{"compound": "InGaZnO4 (amorphous, quench rate = 3 K/ps)", "system": "O atom (bonded to 1 In, 2 Ga and 1 Zn; to 1 In, 1 Ga and 1 Zn without the defect; 2.77 Å from the defect) at interstitial H (charge -1; as a hydroxyl; nearest metals Zn at 2.5 Å, Zn at 2.6 Å, Ga at 2.7 Å, Zn at 2.8 Å and Ga at 3.2 Å)", "method": "LAK on r²SCAN geometries", "remark": "such values missed their lab check; a learned potential made the glass; metals trap two of the electrons, and in HSE06 such forms are almost never as stable as charge +1; includes a lasting rearrangement of the glass", "¹⁷O QCC (C_Q) [MHz]": -2.26}